Simulation summary

## Ni$_4$Ir (I4/m)
SevenNet-l3i5 (machine-learned potential) results
shear modulus (Hill average): 94.21 GPa
Young's modulus (Hill average): 254.4 GPa
elastic constant C11: 382.7 GPa
elastic constant C12: 224.1 GPa
elastic constant C13: 243.1 GPa
elastic constant C33: 361.8 GPa

## GaIrFeHf (F$\bar{4}$3m)
DFT-PBEsol results
volume: 14.3 Å³/atom

## Pd$_3$Mo (I4/mmm)
EAM (force field) results
elastic constant C44: 55.39 GPa
highest zone-centre vibration of the computed cell: 202.5 cm⁻¹
Poisson's ratio (Hill average): 0.401
longitudinal speed of sound in a polycrystal: 4.140 km/s
transverse speed of sound in a polycrystal: 1.685 km/s
elastic Debye temperature: 227.5 K

## Co$_2$WRu (Pmm2), 3:3 superlattice
DFT-PBEsol results
volume: 12.2 Å³/atom

## WVLa$_2$N$_4$ (P4/mmm), 1:1 superlattice
PET-OMat-S (machine-learned potential) results
bulk modulus: 169 GPa

## SnHg$_2$GeP$_4$ (I$\bar{4}$)
DFT-PBEsol results
formation energy: 0.01 eV/atom

## Ga$_2$AlIr$_2$La$_2$ (Cm)
DFT-r2SCAN results
volume: 20.8 Å³/atom

## KFe$_2$Se$_2$ (I4/mmm)
DFT-HSE06 results
magnetic moment: 1.40 μB/atom

## GaInSSe$_2$, 2D slab, 180°-twisted bilayer, Se-on-Ga stacking
HSE06+D3(BJ) results
remark: doubtful: the run may have ended in a false, metastable or unconverged electronic or spin state
calculated smallest direct gap: 0.262 eV

## Co$_3$PtZr$_2$Si$_4$ (P$\bar{4}$m2)
PBEsol+DMFT results
largest lasting moment of a d shell in the paramagnet: 0.175 μB
largest instantaneous moment of a d shell: 1.401 μB
mass enhancement of the quasiparticles: 1.171

## IrHfSi (Pnma)
DFT-PBEsol results
volume: 15.5 Å³/atom

## Ge$_2$STe (Pm)
LAK results
remark: doubtful
refractive index at 589 nm: 4.249